DFT results

1. Ba$_{16}$ZrSn$_7$S$_{32}$ in P1: r²SCAN+rVV10 D$_{calc}$ 4.28 g/cm3, formation energy ΔE$_{cp}$ relative to the most competing phases 12 meV atom⁻¹, cohesive energy 4.68 eV per atom
2. Fe$_{15}$Pt$_{40}$In in P1: r2SCAN D$_{calc}$ 17.56 g/cm3, formation energy ΔE$_{cp}$ relative to the most competing phases 75 meV atom⁻¹, cohesive energy 5.59 eV per atom, total DOS at the Fermi energy 0.65 per eV per atom
3. Te$_2$O$_5$ in P2$_1$: r²SCAN+rVV10 D$_{calc}$ 5.76 g/cm3, formation energy ΔE$_{cp}$ relative to the most competing phases 1 meV atom⁻¹, cohesive energy 3.82 eV per atom [experiment: density 5.69 g/cm³]
4. AsSe2 in C2/m: rev-vdW-DF2 D$_{calc}$ 5.22 g/cm3, formation energy ΔE$_{cp}$ relative to the most competing phases 27 meV atom⁻¹
5. Sr$_{23}$CdNi$_{24}$O$_{72}$ in Cm: r²SCAN+U D$_{calc}$ 5.41 g/cm3, formation energy ΔE$_{cp}$ relative to the most competing phases 9 meV atom⁻¹
6. CaNi$_6$Ge$_4$ in P$\bar{6}$m2: r2SCAN D$_{calc}$ 7.64 g/cm3, formation energy ΔE$_{cp}$ relative to the most competing phases 2 meV atom⁻¹, cohesive energy 4.52 eV per atom, total DOS at the Fermi energy 0.43 per eV per atom
7. Cs2Pd3S4 in Fmmm: r²SCAN+rVV10 D$_{calc}$ 5.08 g/cm3, formation energy ΔE$_{cp}$ relative to the most competing phases -81 meV atom⁻¹, cohesive energy 3.91 eV per atom [experiment: Cs2Pd3S4 (C2/m): density 5.07 g/cm³ (X-ray)]
8. MgSc2S4 in Fd-3m: r²SCAN+rVV10 D$_{calc}$ 2.68 g/cm3, formation energy ΔE$_{cp}$ relative to the most competing phases -6 meV atom⁻¹, cohesive energy 5.29 eV per atom